Simulation summary

r2SCAN run on CuGa3As2Se2 [P-4m2], under 3 GPa pressure finished: volume = 21.5 Å3/atom